First-principles data

## CaZnP(110) surface [No. 12], film 7.4 angstroms in thickness
HSE06 results
electron affinity: 3.62 eV

## ScOCl, substitutional iodine on the chlorine site in a sheet, 1 out of 8
HSE06 results
remark: doubtful
electron affinity: 3.25 eV

## Hf2ZrS4Se2, neutral missing sulfur atom (site 3 of 4) in a sheet, 27-atom simulation cell
HSE06 results
remark: doubtful
electron affinity: 4.63 eV

## SrSn2Te3(010) surface [No. 12], film 13.7 angstroms in thickness
r2SCAN+SOC results
electron affinity: 4.77 eV

## Hf3TiS2Se6 [C2], sheet, 2 layers
r2SCAN+D3(BJ) results
electron affinity: 5.34 eV

## ZnBi2O4(010) surface [No. 12], film 6.8 angstroms in thickness
HSE12s+SOC results
electron affinity: 3.01 eV

## FeTeO3F(001) surface [No. 14], film 12.3 angstroms in thickness
HSE06 results
remark: not the ground state
electron affinity: 4.12 eV

## InGaAsSb(110) surface [No. 17], film 13.0 angstroms in thickness
PBEsol results
electron affinity: 4.13 eV